Calculated properties

We ran GGA-PBEsol on FeB (iron monoboride) [Pnma, orthorhombic] (-4.5% uniaxial strain along [100]) and found that its first-shell Fe bond distance (max.) is 2.116 Å and its mean transverse strain ε_trans is 1.836 %.
We ran GGA-PBEsol on FeSb2S4 [Pnma, orthorhombic] (at 3 GPa) (remark: doubtful) and found that its first-shell Fe bond distance (max.) is 2.312 Å and its volumetric strain is -4.252 %.
When Fe2CoPd2Ni [Amm2, orthorhombic] (+1.5% uniaxial strain along [010]) is calculated with GGA-PBE, the first-shell Fe bond distance (max.) is 2.698 Å and the mean transverse strain ε_trans is -0.572 %.
We ran GGA-PBE on Fe5Co2 [Fmmm, orthorhombic] (+1.2% biaxial strain in the (001) plane) and found that its first-shell Fe bond distance (max.) is 2.494 Å and its perpendicular strain ε_⊥ along the (001) normal is -0.881 %.
When FePtNi6 [Pmm2, orthorhombic] (+0.5% biaxial strain in the (001) plane) is calculated with GGA-PBEsol, the first-shell Fe bond distance (max.) is 2.530 Å and the perpendicular strain ε_⊥ along the (001) normal is -0.459 %.